Calculated properties

Si-I, gold–antimony defect pair (Au_{Si}–Sb_{Si}), charge 0, spin 1, about C3v symmetry, nucleus: Si with 4 Si at 2.34 to 2.36 Å, 5.85 Å from the atom with the most spin, mean of 3 alike by HSE (remark: the ground state is unsure; the isotropic part lacks core polarization) → eigenvalue of A(²⁹Si) closest to zero -4.70 MHz, middle principal silicon-29 HFC value by magnitude -4.84 MHz, ²⁹Si principal hyperfine coupling constant of largest magnitude -8.90 MHz
4H-SiC in #186, beryllium substituting for silicon (Be_{Si}), 4H polytype, charge -1, spin 1/2, on the hexagonal site of Si, about Cs symmetry, nucleus: Si with 4 C at 1.85 to 1.90 Å, 1.85 Å from the atom with the most spin, mean of 2 alike by HSE (remark: the isotropic part lacks core polarization) → eigenvalue of A(²⁹Si) closest to zero 25.8 MHz, middle principal silicon-29 HFC value by magnitude 27.0 MHz, ²⁹Si principal hyperfine coupling constant of largest magnitude 28.8 MHz
alpha-quartz SiO2, arsenic–zirconium defect pair (As_{Si}–Zr_{Si}), charge 0, spin 1/2, about C1 symmetry, nucleus: Si with 4 O at 1.61 to 1.63 Å, 3.11 Å from the atom with the most spin by HSE (remark: this charge is never the stable one; the isotropic part lacks core polarization) → eigenvalue of A(²⁹Si) closest to zero -13.6 MHz, middle principal silicon-29 HFC value by magnitude -13.8 MHz, ²⁹Si principal hyperfine coupling constant of largest magnitude -22.0 MHz